clean Si(001)-(2×1) surface, band of the rock of CH3 bonded to Si (mixed with the wag of SiH2 bonded to C and Ge; 2 modes per cell) at the reacting site after the step SiH3CH3(g) → SiH2CH3* + H* (at the two atoms of one dimer (bare Si and bare Ge)), lateral cell size 2.4 nm² / r²SCAN+rVV10 (remark: the product may have lower forms) / share of the named motion in the band 61 %
OH-terminated amorphous SiO2 (4.1 OH nm⁻²), band of the bend of OH bonded to Si (mixed with the Si-O stretch of OH bonded to Si; motion of the slab's own bonds; the 2nd highest in wavenumber of 4 such; one mode per cell) at the reacting site before the step O-H* + SiMe2(NMe2)2 → O-SiMe(NMe2)2* + CH4, lateral cell size 1.5 nm² / r²SCAN+rVV10 (remark: one small patch, and a learned potential made the glass) / share of the named motion in the band 43 %